First-principles data

OFR2 gives CuAu-ordered In₀.₅Ga₀.₅P a ΔEf of -0.36 eV per atom.
MACE-MPA-0 (machine-learned potential) predicts that Pb₄Hg₂S₃Se₃ [C2/m] has a ΔEf of -0.36 eV per atom.
r2SCAN+D3(BJ) predicts that antifluorite Ca₂Si (ε_[001] = +4.5%, uniaxial) has a theoretical energy band gap of 0.62 eV. In the lab, unstrained Ca2Si (Pnma) shows a band gap of 0.9 eV (298 K).
DFT (LDA) predicts that Zn₂Al₃ [R3̄m] has an average DOS within approximately ±0.2 eV of the Fermi level of 0.338 states/eV per atom.
DFT-PBEsol gives Rb₂MgCdAs₂ [P4̄m2] an electron band mass of 0.08 m_0.
PET-OMat-S (machine-learned potential) predicts that TiIrPtFe [Pmmm] has a ΔEf of -0.63 eV per atom.
DFT-PBEsol predicts that LaIn₂AuO₆ [P1̄] (remark: without LO-TO splitting) has a highest Γ-point phonon frequency of 604 cm⁻¹.
hybrid DFT (HSE06) gives ordered Zn₀.₅Cd₀.₅Se [P4̄m2] (remark: doubtful: it includes the strain energy of another functional's geometry) an alloy formation enthalpy from the F4̄3m parent compounds ZnSe and CdSe of 13.53 meV/atom.
DD-RSH-CAM gives tetragonal PbTiO₃ (sheared by +2.25% between the [001] and [100] axes) (remark: doubtful: differences from other cells or methods may come from unequal k-meshes, smearings or other settings) a theoretical energy band gap of 3.85 eV.
PET-OMat-S (machine-learned potential) predicts that Fe₂CuAl₃ [P4/mmm] has a softest optical mode frequency at q = 0 (negative if unstable) of 140.6 cm⁻¹.
DD-RSH-CAM gives CdInAlTe₄ [I4̄] a theoretical energy band gap of 2.17 eV.
HSE06+BSE predicts that KAgSiF6 [P312] (on the lattice of RbAgSiF6) has a lowest direct exciton binding energy of 3.221 eV.
PET-OMat-S (machine-learned potential) predicts that La₃AlS [Pm3̄m] has a ΔEf of -0.79 eV per atom.
hybrid DFT (HSE06) gives Mg₄PtCu [I422] (remark: doubtful: it includes the strain energy of another functional's geometry) a ΔEf of -0.46 eV per atom.
PET-OMat-S (machine-learned potential) gives Si₄C₃Ge [I4̄2m] (ε_[110] = -0.5%, uniaxial) a strain energy per atom of 0.316 meV/atom and a uniaxial stress σ (positive in tension) of -1.540 GPa.
BLYP gives AlGa₂PO₇ [Cm] a direction-averaged optical dielectric constant of 3.145 and a n_avg (long-wavelength limit, mean over directions) of 1.774.